DFT results

According to r²SCAN, a neutral Nb interstitial in monoclinic FeNbO4 (space group P2/c) (24-atom cell) (remark: doubtful) has a highest spin moment of any atom of 3.712 Bohr magnetons.
At the PBEsol level, the (11-20) surface of La2FeSnO6 (space group R-3) (8.7 Å film) (remark: not the ground state) shows a highest spin moment of any atom of 3.714 Bohr magnetons.
According to WC, CaMnF₆ (space group Fm3̄m) has a highest spin moment of any atom of 2.652 Bohr magnetons.
At the PBEsol level, VGe₃O₈ (space group Immm) shows a highest spin moment of any atom of 0.962 Bohr magnetons, a median of the energy distribution of optical transitions of 5.049 eV and an enthalpy of mixing ΔH_mix from the P42/mnm end members GeO₂ and VO₂ of 15.78 meV atom⁻¹.
According to HSE06, SrNiF₄ (010) (space group Cmc2₁) (21.5 Å thick film) (remark: not the ground state) has a highest spin moment of any atom of 1.800 Bohr magnetons.
According to HSE06, a Ni substitutional on In (Ni_In) in a sheet of InGaTe₂ (1 out of 9) has a highest spin moment of any atom of 1.347 Bohr magnetons.
According to PBEsol+U, BaMnAs₂O₈ (110) (space group C2/m) (8.9 Å thick film) (remark: not the ground state) has a highest spin moment of any atom of 2.738 Bohr magnetons.
At the r²SCAN level, HfVO4 (space group C2/m) shows a highest spin moment of any atom of 0.796 Bohr magnetons.
At the PBEsol+SOC level, the (100) surface of PuOBr (space group P4/nmm) (8.1 Å film) shows a highest spin moment of any atom of 4.685 Bohr magnetons and a maximum magnitude of the site-projected orbital moment of 2.790 Bohr magnetons.
At the optB88-vdW level, elpasolite K₂NaCuF₆ shows a highest spin moment of any atom of 1.054 Bohr magnetons.
According to HSE06, the (10-10) surface of Cu2FeAlO4 (space group P-3m1) (9.8 Å film) has a highest spin moment of any atom of 4.130 Bohr magnetons.
At the PBEsol level, Ba₇Tl₁₃ZnS₁₄ (space group R3) shows a highest spin moment of any atom of 0.303 Bohr magnetons.
At the HISS level, the (100) surface of Cs2MnF2Cl4 (space group I4/mmm) (6.9 Å film) shows a highest spin moment of any atom of 2.915 Bohr magnetons.
At the PBEsol level, ErMnO₃ (001) (space group Pnma) (5.2 Å thick film) shows a highest spin moment of any atom of 2.883 Bohr magnetons.
According to LDA, SrCrMn₂F₈ (100) (space group Cmmm) (10.5 Å thick film) (remark: not the ground state) has a highest spin moment of any atom of 4.646 Bohr magnetons.
At the BEEF-vdW level, KNaOsCl6 (space group P312) shows a highest spin moment of any atom of 1.459 Bohr magnetons.
At the PBEsol level, a (0001) film of MnAu3 (about 9 Å thick) (remark: not the ground state) shows a highest spin moment of any atom of 4.212 Bohr magnetons.
According to N12-SX, a sheet of VPtSe₃Te has a highest spin moment of any atom of 1.136 Bohr magnetons.
According to HSEsol, a neutral Ni antisite on the Fe site (Ni_Fe) in Sr₂FeNiO₆ (space group Fm3̄m) (calculated in a cell of 40 atoms) has a highest spin moment of any atom of 3.297 Bohr magnetons.
According to LDA+U, RbCrS2O8 (space group P-3) has a highest spin moment of any atom of 2.849 Bohr magnetons.
At the HSE06 level, scheelite ErVO₄ (001) (11.0 Å thick film) shows a highest spin moment of any atom of 2.960 Bohr magnetons.
At the r²SCAN level, the (001) surface of CsVS2 (space group C2/c) (10.3 Å film) shows a highest spin moment of any atom of 2.053 Bohr magnetons.
At the PBEsol level, Sc2V2O7 (space group C2/m) shows a highest spin moment of any atom of 0.770 Bohr magnetons.
According to r2SCAN+rVV10, BaLaNiRuO6 (space group I-4) has a highest spin moment of any atom of 1.773 Bohr magnetons.